Compound & System & Functional & Remark & ⁷¹Ga quadrupolar coupling constant C_Q [MHz] & Quadrupolar asymmetry \\
\hline
InGaZnO₄ (amorphous) & Ga atom (bonded to 5 O; 3.78 Å from the defect) at an O vacancy holding two H (charge 0; as two H on metals; the missing O was bonded to 2 Ga and 1 Zn; nearest metals Ga at 1.9 Å, Zn at 2.1 Å, Ga at 2.5 Å, Ga at 3.1 Å and Zn at 3.4 Å) & DFT-r2SCAN & such values missed their lab check; a learned potential made the glass & 8.5 & 0.08 \\